La2Cu4AgAl3 (P-4m2, No. 115) / r2SCAN / hyperbolic bandwidth: 0.00 eV / average imaginary part of the interband relative permittivity (800–2500 nm): 39